With r2SCAN ΔSCF on r2SCAN+rVV10 geometries, we obtain for a surface Hf atom (bonded to 6 O and H; 1.0 Å below the adsorbate-free surface's top heavy atom) beside reacted SiH3(NiPr2) (split into C6H16NSi (on Hf and O) and H (on Hf)) on bare monoclinic HfO2(001) (coverage 0.95 per nm²) (remark: its lab check passed, but had no case like this; the surface is metastable, as it has a lower form; its calibration, in a metal, may not carry over; other products may be lower; less sure for a transition metal in a compound) a Hf 4f7/2 binding energy (referenced to the vacuum level of the adsorbate-free surface, calibrated to one measured line) of 21.88 eV.